crystal & symmetry & case & method & result \\
\hline
AlIr$_{8}$(0 0 1) surface & I4/mmm & 5.8-Å-thick slab & r2SCAN & average nearest-neighbor distance 2.637 angstrom; distance between the top and bottom atomic planes of the slab 3.785 angstrom; shortest interatomic distance d$_{min}$ 2.599 angstrom \\
ordered GaAs$_{0.8}$Sb$_{0.2}$(1 0 0) surface & I-4m2 & 4.1-Å-thick slab & r2SCAN & valence band maximum below the vacuum level 5.0 eV \\